Calculated properties

manganese disulfide (MnS₂) (Fd-3m, #227); TPSS; DOS near EF (about ±0.4 eV) 0.306 states/eV per atom; spin polarisation near the Fermi level -12.71 %; largest single-site spin moment (m_max) 2.789 μB; vs measured: MnS2 (Pa-3): ordered moment = 5 μB (for Mn, 4.2 K)
Mo3 Te8 W1 (Pm, #6), -1% equibiaxial strain in (001); r2SCAN+rVV10; DOS near EF (about ±0.4 eV) 0.299 states/eV per atom
C14 HfAl₂, +3% equibiaxial strain in (0001); AM05 (remark: doubtful: the average over energy may be far from the value at the Fermi level itself, and can even change the other way); DOS near EF (about ±0.4 eV) 0.419 states/eV per atom
Nb1 Se8 V3 (C2/m, #12); LDA; DOS near EF (about ±0.4 eV) 0.676 states/eV per atom; spin polarisation near the Fermi level 20.84 %; largest single-site spin moment (m_max) 1.004 μB
Ga6 P1 Sb1 Se4 (C2/m, #12); PBEsol; DOS near EF (about ±0.4 eV) 0.289 states/eV per atom
Cu1 Mo9 Pt1 Ti1 (P4mm, #99); PBEsol; DOS near EF (about ±0.4 eV) 0.837 states/eV per atom
CsW2O6 (Fd-3m), +1% biaxial strain in the (001) plane; LDA (remark: doubtful: the average over energy may be far from the value at the Fermi level itself, and can even change the other way); DOS near EF (about ±0.4 eV) 0.503 states/eV per atom
C5 Nb2 Ta8 (C2/m, #12); PBEsol (remark: doubtful: the average over energy may be far from the value at the Fermi level itself, and can even change the other way); DOS near EF (about ±0.4 eV) 0.324 states/eV per atom
As1 Mn2 Na2 P1 (P4mm, #99), (110)-layered antiferromagnetic order; revPBE; DOS near EF (about ±0.4 eV) 0.753 states/eV per atom; largest single-site spin moment (m_max) 2.365 μB
Pu2C3-type yttrium sesquicarbide, +1.5% equibiaxial strain in (001); LDA; DOS near EF (about ±0.4 eV) 0.355 states/eV per atom
CrOsO6 (P4/mbm), +0.5% biaxial strain in the (001) plane; r2SCAN; DOS near EF (about ±0.4 eV) 0.423 states/eV per atom; total energy per atom referenced to zero strain 0.373 meV atom⁻¹; average in-plane stress (tensile positive) 1.378 GPa
Al5 Cu2 Rh5 Ti2 (P4mm, #99); rev-vdW-DF2; DOS near EF (about ±0.4 eV) 0.503 states/eV per atom
TaNb5P6 (Imm2), -2.4% biaxial strain in the (010) plane; optB88-vdW; DOS near EF (about ±0.4 eV) 0.239 states/eV per atom
HfZr2NbO8 (Pmm2), +0.8% uniaxial strain along [001]; PBE (remark: doubtful); DOS near EF (about ±0.4 eV) 0.261 states/eV per atom
cupric oxide (CuO) (P6₃/mmc, #194), at 2.5 gigapascals; PBEsol (remark: doubtful); DOS near EF (about ±0.4 eV) 0.902 states/eV per atom
Ti12BCSi4 (P-62m), +1.6% biaxial strain in the (0001) plane; PBE; DOS near EF (about ±0.4 eV) 0.638 states/eV per atom; total energy per atom referenced to zero strain 6.721 meV atom⁻¹; average in-plane stress (tensile positive) 4.559 GPa